[r2SCAN+U] cubic KDyCu6O8 in No. 200: wavenumber of the strongest IR band = 430 cm⁻¹, IR intensity of the strongest mode = 6663 km/mol per formula unit, summed intensity of all IR-active modes per unit volume = 41.79 km/mol per Å³, IR intensity ratio I_max/ΣI = 90 %, frequency of the highest optical mode at q = 0 neglecting LO–TO splitting = 555 cm⁻¹
[HSE06] chalcopyrite ZnSiP2 in No. 122: calculated energy band gap = 2.0 eV [lab value: band gap = 2.07 eV (chalcopyrite)]
[r2SCAN] (101)-oriented triclinic BaSb8 surface in No. 2: work function Φ = 3.6 eV
[r2SCAN+U+rVV10] monoclinic CaFeSi2O6 in No. 15: D_calc = 3.69 g/cc, E_hull (compound itself excluded from the hull) = -16 meV per atom [lab value: density = 3.65 g/cm³ (hedenbergite)]